DFT results

* AlZn<sub>2</sub>LiSe<sub>4</sub> [I-4, tetragonal]: DFT-r2SCAN ε<sub>∞</sub> (r2SCAN) 5.46